With rev-vdW-DF2//r²SCAN+rVV10, we obtain for the reaction S(surface) + 2 H2O(g) → 2 O(surface) + H2S(g) + H2(g) on monolayer MoS2, after replacing 5.7 S per nm² by 2 O each (1.40 nm² cell) (remark: not checked against measurements; a rebuilt layer, which a real surface needn't reach) a mean reaction energy (from zero up to this coverage) of 2.48 eV and a mean reaction energy (from 2.9 per nm² up to this coverage) of 1.98 eV. Calculations on a Zn atom (bonded to 5 O; to 4 O without the defect; 2.46 Å from the defect) at interstitial H (charge -1; as a hydroxyl; nearest metals Zn at 2.5 Å, In at 2.8 Å, In at 2.8 Å, Ga at 3.0 Å and Ga at 3.1 Å) in amorphous In-Ga-Zn oxide (In:Ga:Zn = 4:1:1) with DFT (r2SCAN) (remark: such values missed their lab check; a learned potential made the glass; it may ionize in a larger cell; metals trap two of the electrons, and in HSE06 such forms are almost never as stable as charge +1) yield a quadrupole coupling C_Q of ⁶⁷Zn of -30.3 MHz and a field-gradient asymmetry η of 0.42. With DFT (r2SCAN), we obtain for a Ga atom (bonded to 4 O; 3.51 Å from the defect) at an O vacancy holding two H (charge +2; as one H on metal and a hydroxyl; the missing O was bonded to 2 In and 1 Ga; nearest metals Ga at 1.9 Å, In at 2.1 Å, In at 2.2 Å, Ga at 3.2 Å and Ga at 3.2 Å) in amorphous In-Ga-Zn oxide (In:Ga:Zn = 1:3:2) (remark: such values missed their lab check; a learned potential made the glass) a quadrupole coupling C_Q of ⁷¹Ga of 15.0 MHz and a field-gradient asymmetry η of 0.17. With DFT (r2SCAN), we obtain for an O atom (bonded to 2 Ga and 1 Zn; 3.11 Å from the defect) at interstitial H (charge +1; as a hydroxyl; nearest metals Ga at 2.4 Å, Zn at 2.5 Å, Zn at 2.7 Å, Zn at 2.7 Å and Zn at 3.2 Å) in a-InGaZnO$_4$ at a low density of 4.75 g/cm³ (remark: not checked against measurements; a learned potential made the glass; without the cell's charged background, about 0.2 eV higher per unit of positive charge; with the core hole its sign may differ) an initial-state O 1s binding-energy shift (relative to its element's mean in the defect-free film) of 0.70 eV and an initial-state O 1s binding-energy shift (relative to the same atom without the defect) of 0.61 eV. With r²SCAN+rVV10, we obtain for MoO$_2$Cl$_2$ adsorbed on clean cubic TaN(100) (distorted) (non-dissociative adsorption, θ = 0.65 nm⁻²) (remark: this method missed its lab check; the thin slab distorts; the surface is metastable, as it has a lower form) an adsorption energy (negative if bound) of -6.75 eV. Calculations on [Ru(SO$_4$)$_2$(H$_2$O)$_4$]⁻ in aqueous solution (octahedral, doublet, ligand bound by 2 sulfuryl O; ligand, in any protonation state: sulfate) with B3LYP-D4/C-PCM with 12 explicit outer waters yield a mean bond length from Ru to the ligand's sulfuryl O of 2.024 Å, a mean bond length from Ru to water of 2.077 Å, a number of hydrogen bonds donated to the outer waters of 3 and a number of hydrogen bonds accepted from the outer waters of 10. With PBEsol + spin-orbit coupling + Boltzmann transport, we obtain for bcc W(110) with one adsorbed W atom per cell (114 Å² surface cell) (remark: the same calculation in r2SCAN missed its lab check) a diffuseness 1 - p of electron scattering (share of drift momentum lost, 0 if specular) of 0.402, an added resistivity times thickness per surface of a thick film (averaged over current directions) of 6.34 μΩ cm nm, an added resistivity times thickness per surface of a thick film (current along [001]) of 7.38 μΩ cm nm, an added resistivity times thickness per surface of a thick film (current along [1-10]) of 5.30 μΩ cm nm, a diffuse-scattering cross-section per defect of 38.1 Å² and a rise in resistivity times thickness over the clean surface's, scaled to one defect per nm² of 6.00 μΩ cm nm. With ωB97X-D3(BJ), we obtain for gaseous Lu(OH)3⁺ (doublet, cation of: trihydroxolutetium) a zero-point energy of 1.014 eV, a lowest harmonic wavenumber of 96 cm-1 and a highest harmonic wavenumber of 3964 cm-1. Calculations on an O atom (bonded to 1 In and 3 Zn; 3.24 Å from the defect) at interstitial H (charge -1; as H on metal; nearest metals In at 1.8 Å, In at 2.5 Å, In at 2.9 Å, In at 3.2 Å and Zn at 3.3 Å) in amorphous 2:1:3 indium-gallium-zinc oxide with LAK on r²SCAN geometries (remark: such values missed their lab check; a learned potential made the glass; usually not the lowest form at this charge) yield a quadrupole coupling C_Q of ¹⁷O of -2.06 MHz. Calculations on the reaction [C5H7O2]* + Hf(NEtMe)4 → NEtMe* + [C5H7O2]Hf(NEtMe)3* (Hf(NEtMe)4 = tetrakis(ethylmethylamido)hafnium) at a full inhibitor layer of acetylacetone (enol) (bound by Hacac + OH* → C5H7O2* + H2O; 3.3 per nm²) on a-HfO$_2$ slab with 6.7 surface OH per nm² (1.19 nm² supercell) with rev-vdW-DF2//r²SCAN+rVV10 (remark: not checked against measurements; a product has no bond to the surface, and might desorb; one patch of a glass that a learned potential made) yield a reaction energy (from the separated reactants to the adsorbed products) of -0.50 eV. Calculations on an O vacancy holding one H (charge 0; as H on metal; the missing O was bonded to 2 Ga and 2 Zn; nearest metals Ga at 1.8 Å, Zn at 2.6 Å, Zn at 2.8 Å, Zn at 3.3 Å and Ga at 3.4 Å) in amorphous ternary oxide containing gallium and zinc in a mole ratio of 1 to 2 with LAK on r²SCAN geometries (remark: not checked against measurements; a learned potential made the glass; this form is never the stable one in HSE06) yield a standard deviation of the whole ESR pattern from In, Ga and H hyperfine splittings of 59.2 mT, a standard deviation of the whole ESR pattern from In, Ga and H hyperfine splittings (without the nucleus that adds most) of 0.4 mT and a participation ratio of the spin (as a share of a cell of about 160 atoms) of 0.048. With B2GP-PLYP-D3(BJ)//ωB97X-D3(BJ), we obtain for the splitting of a free RuHF3 molecule into neutral RuF3 and H fragments (remark: not checked against measurements; a ground state's spin is unsure) a bond dissociation energy at 0 K of 2.23 eV. With harmonic transition-state theory on r²SCAN+rVV10//rev-vdW-DF2, we obtain for the reaction CHCHCHC* → CCHCHC* + H* on Mo(110) (remark: the same calculation in rev-vdW-DF2 missed its lab check on barriers) a log10 of the forward rate constant in s⁻¹ (200 °C) of 7.4, a log10 of the forward rate constant in s⁻¹ (300 °C) of 8.4, a log10 of the forward rate constant in s⁻¹ (400 °C) of 9.2 and a log10 of the backward rate constant in s⁻¹ (300 °C, per site at unit coverages) of 4.2. With r²SCAN+rVV10, we obtain for the reaction Si-C + CH3OH → Si-OCH3 + H-C of one molecule with one Si-C bond in a-SiCN:H (39 at.% H, Si$_{36}$N$_{22}$C$_{28}$H$_{54}$) (single typical site: bond length 1.89 Å, Si under attack with 3 N and 1 C neighbors, departing C with 2 H and 2 Si neighbors and angles to the bond of 107°, 110° and 115°) (remark: not checked against measurements; the glass is a bond-switching model) an energy of the molecule beside the bond before it reacts (relative to the free gas and the empty glass) of -0.62 eV. Calculations on the gas-phase oxidative addition Co(CO)3 + H2O → CoH(OH)(CO)3 with PBE0-D3(BJ)//ωB97X-D3(BJ) (remark: the same calculation in ωB97M-V missed its lab check on activation energies) yield an activation enthalpy at 298 K (from separated reactants, doublet path) of 101.7 kJ/mol. Calculations on the reaction SiH3(NiPr2) → SiH2(NiPr2)* + H* (SiH3(NiPr2) = (diisopropylamino)silane) at a full inhibitor layer of (dimethylamino)trimethylsilane (bound by SiMe3(NMe2) → SiC5H14N* + ½ H2; 1.9 per nm²) on bare Ru(0001) (1.57 nm² cell) with r²SCAN+rVV10 (remark: other bonds change too; the inhibitors move aside, over an unknown barrier) yield a reacting Si-H distance at the transition state of 2.31 Å, a reacting Si-Ru distance at the transition state of 2.47 Å and a reacting H-Ru distance at the transition state of 1.63 Å.